wurtzite AlN in P63mc, C on N's site next to Ti on Al's site, charge -1, spin 1/2, about Cs symmetry, nucleus: Ti with 1 C at 1.93 Å and 3 N at 2.02 to 2.10 Å, part of the defect and with the most spin by HSE06 (remark: transition-metal guests' couplings missed their lab check; the orbital term is left out, and may be large) -> dipolar hyperfine constant T for ⁴⁷Ti (A∥ = a_iso + 2T) 15.4 MHz
rutile (TiO2), Ti-site Ta, charge 0, spin 1/2, about C2v symmetry, nucleus: Ti with 6 O at 1.86 to 2.03 Å, 2.86 Å from the atom with the most spin, the higher in isotropic coupling's size of 2 such by DD-PBE0 on HSE06 geometries (remark: hardly checked against measurements for such a metal; the defect's images may have set the spin's place; the orbital term is left out, and may be large) -> dipolar hyperfine constant T for ⁴⁷Ti (A∥ = a_iso + 2T) -1.48 MHz
monoclinic HfO2, Hf-site Lu neighboring Hf-site Ti, charge 0, spin 1/2, about C1 symmetry, nucleus: Ti with 7 O at 1.82 to 2.24 Å, part of the defect, 2.08 Å from the atom with the most spin by DD-PBE0 on HSE06 geometries (remark: transition-metal guests' couplings missed their lab check; the orbital term is left out, and may be large) -> dipolar hyperfine constant T for ⁴⁷Ti (A∥ = a_iso + 2T) -0.26 MHz